LAK on r²SCAN geometries predicts that an O atom (bonded to 2 In and 1 Zn at 1.90 to 2.10 Å) in amorphous InGaZnO4 with a low mass density of 4.75 g cm⁻³ (quenched structure 6, no defects) (remark: such values missed their lab check; a learned potential made the glass) has a ¹⁷O quadrupolar coupling constant C_Q of 4.68 MHz.